RuMoNb2 (Fm-3m)
functional: HSE06
remark: doubtful
Fermi velocity averaged over the Fermi surface: 5.009 10⁵ m/s

BS (P63mc)
functional: rev-vdW-DF2
remark: doubtful
Fermi velocity averaged over the Fermi surface: 6.910 10⁵ m/s

FeCrV2 (Fm-3m)
functional: PBEsol
remark: doubtful
Fermi velocity averaged over the Fermi surface: 2.770 10⁵ m/s

InNb3 (P4/mmm)
functional: PBEsol
remark: doubtful
Fermi velocity averaged over the Fermi surface: 3.230 10⁵ m/s

AlPbZnZr (Pmmm)
functional: optB86b-vdW
remark: doubtful
Fermi velocity averaged over the Fermi surface: 5.813 10⁵ m/s

B2 AlCo (Pm-3m)
functional: r2SCAN
Fermi velocity averaged over the Fermi surface: 3.139 10⁵ m/s
G_VRH: 132.9 GPa
polycrystalline Young's modulus (Hill): 326.1 GPa
elastic stiffness constant C11: 330.1 GPa
elastic stiffness constant C44: 162.9 GPa
transverse elastic wave velocity in the polycrystal: 4.574 km/s
observed: Young's modulus = 294 GPa (B2)

VAu (P21/m)
functional: LDA
remark: doubtful
Fermi velocity averaged over the Fermi surface: 3.151 10⁵ m/s

AuPTe (Cm), [010] axis strained uniaxially by +2.4%
functional: MGGAC
remark: doubtful
Fermi velocity averaged over the Fermi surface: 6.660 10⁵ m/s

InCuSb (I4mm), fixed AgInSb cell
functional: LDA+SOC
remark: doubtful
Fermi velocity averaged over the Fermi surface: 7.973 10⁵ m/s

AlAuPt2 (P4/mmm)
functional: LDA
remark: doubtful
Fermi velocity averaged over the Fermi surface: 10.22 10⁵ m/s

AlInNSb (P3m1)
functional: BEEF-vdW
remark: doubtful
Fermi velocity averaged over the Fermi surface: 3.985 10⁵ m/s

I (I4/mmm)
functional: GW (G₀W₀@PBE)
remark: doubtful
Fermi velocity averaged over the Fermi surface: 13.08 10⁵ m/s

CdPd3 (Pm-3m)
functional: LDA
remark: doubtful
Fermi velocity averaged over the Fermi surface: 3.486 10⁵ m/s

Al3U (Pm-3m)
functional: PBEsol
remark: not the ground state; doubtful
Fermi velocity averaged over the Fermi surface: 1.925 10⁵ m/s

AgAu (P21/m)
functional: PBEsol
remark: doubtful
Fermi velocity averaged over the Fermi surface: 10.79 10⁵ m/s

ordered Mg0.5Zn0.5Ag (P4/mmm)
functional: rMGGAC
remark: doubtful
Fermi velocity averaged over the Fermi surface: 12.58 10⁵ m/s